Computed values

We ran r2SCAN on an In atom (bonded to 5 O; to 6 O without the defect; 2.69 Å from the defect) at an O vacancy (charge 0; the missing O was bonded to 2 In and 2 Zn; nearest metals In at 1.4 Å, Zn at 2.1 Å, In at 2.7 Å, Zn at 3.2 Å and Zn at 3.3 Å) in amorphous In-Zn oxide (In:Zn = 1:3) (remark: such values missed their lab check, which had only other elements; a learned potential made the glass; includes a lasting rearrangement of the glass) and found that its nuclear quadrupole interaction constant C_Q(¹¹⁵In) is -161 MHz and its quadrupole asymmetry parameter η is 0.41.
When an In atom (bonded to 7 O at 2.16 to 2.42 Å) in amorphous indium gallium zinc oxide with an atomic ratio of In:Ga:Zn = 10:1:1 (pristine, quenched model 2) is calculated with r2SCAN with semicore states (remark: such values missed their lab check, which had only other elements; a learned potential made the glass), the nuclear quadrupole interaction constant C_Q(¹¹⁵In) is -139 MHz.
When an In atom (bonded to 5 O; 3.81 Å from the defect) at an O vacancy holding two H (charge +2; as one H on metal and a hydroxyl; the missing O was bonded to 2 In and 1 Ga; nearest metals Ga at 1.8 Å, In at 2.3 Å, In at 2.4 Å, Ga at 3.2 Å and In at 3.4 Å) in amorphous InGaZnO4 of low density (5.24 g/cm³) is calculated with r2SCAN (remark: such values missed their lab check, which had only other elements; a learned potential made the glass), the nuclear quadrupole interaction constant C_Q(¹¹⁵In) is 227 MHz and the quadrupole asymmetry parameter η is 0.65.
When an In atom (bonded to 5 O; 3.46 Å from the defect) at interstitial H (charge -1; as H on metal; nearest metals Zn at 1.6 Å, Ga at 2.2 Å, Zn at 2.7 Å, Ga at 2.9 Å and In at 3.0 Å) in amorphous indium gallium zinc oxide with an atomic ratio of In:Ga:Zn = 1:3:2 is calculated with HSE06 on r2SCAN geometries (remark: such values missed their lab check, which had only other elements; a learned potential made the glass; usually not the lowest form at this charge), the nuclear quadrupole interaction constant C_Q(¹¹⁵In) is -307 MHz.
When an In atom (with a share of the trapped electrons; neighbours O at 2.12, 2.14 and 2.30 Å; nearest metal Ga at 2.71 Å; 2.6 Å from the defect) at an O vacancy holding one H (charge -1; as H on metal; the missing O was bonded to 1 Ga and 2 Zn; nearest metals Zn at 2.0 Å, Zn at 2.0 Å, Ga at 2.1 Å, In at 2.6 Å and Ga at 3.3 Å) in amorphous indium gallium zinc oxide with an atomic ratio of In:Ga:Zn = 5:1:3 is calculated with HSE06 on r2SCAN geometries (remark: such values missed their lab check, which had only other elements; a learned potential made the glass; metals trap two of the electrons, and in HSE06 such forms are almost never as stable as charge +1), the nuclear quadrupole interaction constant C_Q(¹¹⁵In) is 386 MHz and the quadrupole asymmetry parameter η is 0.78.
When an In atom (bonded to 6 O at 2.04 to 2.33 Å) in amorphous indium gallium zinc oxide with an atomic ratio of In:Ga:Zn = 4:1:1 (pristine, quenched model 2) is calculated with r2SCAN (remark: such values missed their lab check, which had only other elements; a learned potential made the glass; the sign means little, as η is near 1), the nuclear quadrupole interaction constant C_Q(¹¹⁵In) is -143 MHz and the quadrupole asymmetry parameter η is 0.92.
When an In atom (bonded to 6 O at 2.08 to 2.27 Å) in amorphous In-Zn-O with In:Zn = 1:1 (pristine, quenched model 2) is calculated with r2SCAN (remark: such values missed their lab check, which had only other elements; a learned potential made the glass), the nuclear quadrupole interaction constant C_Q(¹¹⁵In) is 127 MHz and the quadrupole asymmetry parameter η is 0.52.
When an In atom (neighbours O at 2.12, 2.16, 2.16 and 2.18 Å; H at 1.75 Å; nearest metal Ga at 3.24 Å; 1.75 Å from the defect) at interstitial H (charge -1; as H on metal; nearest metals In at 1.7 Å, Ga at 2.5 Å, Ga at 2.6 Å, Zn at 3.2 Å and Ga at 3.3 Å) in amorphous indium gallium zinc oxide with an atomic ratio of In:Ga:Zn = 2:2:1 is calculated with r2SCAN (remark: such values missed their lab check, which had only other elements; a learned potential made the glass; usually not the lowest form at this charge; includes a lasting rearrangement of the glass), the nuclear quadrupole interaction constant C_Q(¹¹⁵In) is -379 MHz and the quadrupole asymmetry parameter η is 0.38.
When an In atom (bonded to 6 O; 2.54 Å from the defect) (the lower in coupling of 2 such) at interstitial H (charge +1; as a hydroxyl; nearest metals Zn at 2.2 Å, In at 2.5 Å, In at 2.5 Å, Zn at 2.7 Å and In at 2.8 Å) in amorphous In-Zn-O with In:Zn = 5:1 is calculated with LAK on r2SCAN geometries (remark: such values missed their lab check, which had only other elements; a learned potential made the glass; the sign means little, as η is near 1), the nuclear quadrupole interaction constant C_Q(¹¹⁵In) is 117 MHz.
We ran LAK on r2SCAN geometries on an In atom (bonded to 5 O; 2.72 Å from the defect) at an O vacancy (charge +2; the missing O was bonded to 3 In; nearest metals In at 2.2 Å, In at 2.6 Å, In at 2.7 Å, In at 3.4 Å and In at 3.7 Å) in In2O3 in the amorphous state (remark: such values missed their lab check, which had only other elements; a learned potential made the glass; includes a lasting rearrangement of the glass) and found that its nuclear quadrupole interaction constant C_Q(¹¹⁵In) is 235 MHz.
We ran r2SCAN on an In atom (with a share of the trapped electrons; neighbours O at 2.16, 2.34, 2.40 and 2.64 Å; nearest metal Ga at 2.94 Å; 2.52 Å from the defect) at an O vacancy holding one H (charge -1; as H on metal; the missing O was bonded to 1 In and 2 Ga; nearest metals Ga at 1.9 Å, In at 2.5 Å, Ga at 2.7 Å, In at 3.0 Å and In at 3.6 Å) in amorphous indium gallium zinc oxide with an atomic ratio of In:Ga:Zn = 1:2:1 (remark: such values missed their lab check, which had only other elements; a learned potential made the glass; metals trap two of the electrons, and in HSE06 such forms are almost never as stable as charge +1; includes a lasting rearrangement of the glass) and found that its nuclear quadrupole interaction constant C_Q(¹¹⁵In) is -386 MHz and its quadrupole asymmetry parameter η is 0.54.
We ran HSE06 on r2SCAN geometries on an In atom (bonded to 6 O at 2.14 to 2.40 Å) in amorphous In-Ga-O with In:Ga = 3:1 (pristine, quenched model 4) (remark: such values missed their lab check, which had only other elements; a learned potential made the glass) and found that its nuclear quadrupole interaction constant C_Q(¹¹⁵In) is 123 MHz.
We ran HSE06 on r2SCAN geometries on an In atom (bonded to 6 O at 2.15 to 2.27 Å) in amorphous In-Ga-Zn oxide (In:Ga:Zn = 4:2:3) (defect-free, quenched sample 1) (remark: such values missed their lab check, which had only other elements; a learned potential made the glass) and found that its nuclear quadrupole interaction constant C_Q(¹¹⁵In) is -140 MHz.
When an In atom (neighbours O at 2.08, 2.10, 2.14, 2.16 and 2.25 Å; nearest metal In at 3.16 Å; 2.79 Å from the defect) at interstitial H (charge +1; as a hydroxyl; nearest metals Zn at 2.4 Å, In at 2.8 Å, Zn at 2.8 Å, Zn at 2.8 Å and In at 2.9 Å) in amorphous In-Zn-O with In:Zn = 1:5 is calculated with LAK on r2SCAN geometries (remark: such values missed their lab check, which had only other elements; a learned potential made the glass; includes a lasting rearrangement of the glass), the nuclear quadrupole interaction constant C_Q(¹¹⁵In) is -223 MHz and the quadrupole asymmetry parameter η is 0.30.
We ran r2SCAN on an In atom (neighbours O at 2.14, 2.16, 2.22, 2.22 and 2.32 Å; H at 1.87 Å; nearest metal In at 3.17 Å; 1.87 Å from the defect) at interstitial H (charge -1; as H on metal; nearest metals In at 1.9 Å, In at 2.3 Å, In at 2.7 Å, In at 3.2 Å and Ga at 3.4 Å) in amorphous In-Ga-O with In:Ga = 1:1 (remark: such values missed their lab check, which had only other elements; a learned potential made the glass; usually not the lowest form at this charge) and found that its nuclear quadrupole interaction constant C_Q(¹¹⁵In) is -179 MHz and its quadrupole asymmetry parameter η is 0.12.
We ran HSE06 on r2SCAN geometries on an In atom (bonded to 6 O; to 7 O without the defect; 2.65 Å from the defect) at interstitial H (charge -1; as a hydroxyl; nearest metals Ga at 2.4 Å, In at 2.6 Å, In at 2.6 Å, Ga at 2.8 Å and In at 2.9 Å) in amorphous In-Ga-O with In:Ga = 2:1 (remark: such values missed their lab check, which had only other elements; a learned potential made the glass; metals trap two of the electrons, and in HSE06 such forms are almost never as stable as charge +1) and found that its nuclear quadrupole interaction constant C_Q(¹¹⁵In) is 230 MHz.